Calculated properties

## tetragonal Ag₂Cu₂Al (#107), -1.6% (001) biaxial strain
SevenNet-0 (machine-learned potential) results
volume per atom: 14.9 Å³ per atom

## cubic TiNbRu₂ (#225)
DFT (PBE) results
volume per atom: 15.3 Å³ per atom

## hexagonal Ni₄Bi₃Sb (#187)
DFT (PBE) results
density of states within about 0.4 eV of the Fermi energy: 0.600 states/eV per atom

## monoclinic Ga₄AlAs₅ (#8), [010] axis strained uniaxially by -1%
DFT (PBE) results
effective mass of electrons: 0.03 m_e

## Mn4InAlB4 (Cmmm)
r2SCAN meta-GGA results
density of states within about 0.2 eV of the Fermi energy: 0.639 states/eV per atom
spin polarization ratio near the Fermi energy: -26.37 %
largest on-site spin moment: 1.709 Bohr magnetons

## monoclinic Ti₄Pt₃NiSi₈ (#6)
BLYP results
remark: doubtful: it includes the strain energy of another functional's geometry
formation energy: -0.31 eV per atom

## cubic CuCoNi₂ (#216)
DFT (PBEsol) results
density of states within about 0.2 eV of the Fermi energy: 1.076 states/eV per atom
average vF: 1.883 10⁵ m/s
spin polarization ratio near the Fermi energy: -66.80 %
largest on-site spin moment: 1.666 Bohr magnetons

## BaSnZr2O6 (Pmm2), -0.5% biaxial strain in the (001) plane
PET-MAD-S 1.6 (machine-learned potential) results
strain energy: 0.594 meV per atom
mean biaxial stress (tension positive): -1.245 GPa

## rhombohedral Li₂NiMn₃O₈ (#166), +1% (0001) biaxial strain
LDA+U results
remark: not the ground state
net magnetization: 0.79 μB/atom
measured: unstrained LiNi0.5Mn1.5O4 (alloy, spinel): saturation moment per atom = 0.469 μB (4.2 K)

## cubic Ba₂ZrTiO₆ (#225), [111] axis strained uniaxially by -0.5%
r2SCAN meta-GGA results
remark: doubtful: the result may have an error that comes from the set-up or the analysis
effective mass of electrons: 0.66 m_e

## Al3As2Sb (P3m1)
DFT (PBEsol) results
volume per atom: 25.0 Å³ per atom

## trigonal Ga₂NP (#156)
DFT (PBE) results
formation energy: -0.18 eV per atom

## Zr2N (P42/mnm)
DFT (PBEsol) results
density of states within about 0.2 eV of the Fermi energy: 0.513 states/eV per atom

## 1T-CrS₂, +1.6% (0001) biaxial strain
rev-vdW-DF2 results
unit-cell parameter a: 3.363 Å
c-axis length: 5.228 Å
calculated density: 3.766 g/cm3
average nearest-neighbor distance: 2.350 Å
shortest S–X distance (X in the first shell): 2.350 Å
maximum first-shell bond length around sulfur: 2.350 Å

## orthorhombic Na₂CrO₂ (#71)
SevenNet-l3i5 (machine-learned potential) results
volume per atom: 14.0 Å³ per atom

## cubic Li₂NaPb (#225)
DFT-LDA results
remark: without LO-TO splitting
highest phonon wavenumber at q = 0 (without LO–TO splitting): 301 cm-1